Compound & Space group & System & Method & Remark & Highest-frequency Γ mode without LO–TO splitting [cm⁻¹] \\
\hline
trigonal HgCd₂Se₂Te & #156 & - & Stillinger-Weber (force field) & without LO-TO splitting & 249 \\
tetragonal gallium aluminum arsenide (Ga₂AlAs₃) & #119 & +2.4% biaxial strain in the (001) plane, other dimensions held & PET-OMat-S (machine-learned potential) & without LO-TO splitting & 344 \\
Al4B2P5Sb & P3m1 & - & PET-OMat-S (machine-learned potential) & without LO-TO splitting & 747 \\
rhombohedral Sr₂TeI₂ & #166 & - & MACE-MPA-0+D3(BJ) (machine-learned potential) & without LO-TO splitting & 150 \\